reaction Ti(N(CH3)2)2Cl2* → Ti(N(CH3)2)Cl2* + N(CH3)2* on Al-terminated γ-TiAl(110) precovered with 17.5 Al per nm², 1.37 nm² cell by r²SCAN+rVV10//rev-vdW-DF2 (remark: the same calculation in rev-vdW-DF2 missed its lab check on clean surfaces' barriers; the energy of spin polarization is rev-vdW-DF2's; the slab's lower magnetic state isn't used) => activation barrier from the adsorbed reactant 0.49 eV, energy of the transition state relative to the gas-phase reactant -1.37 eV, energy of the transition state less that on the clean surface, both relative to the gas 0.38 eV
ordered AlSb0.5As0.5 in P-4m2, interstitial phosphorus atom, an ordered alloy by DD-RSH-CAM (remark: a lower state may be missing; this method missed its lab check on levels) => emission width at 300 K (hole capture at charge -1) 0.29 eV